VRu2TiN4 [P3m1]
functional: PET-OMat-S (machine-learned potential)
frequency of the lowest Γ-point optical mode (negative values denote imaginary frequencies): -115.2 cm^-1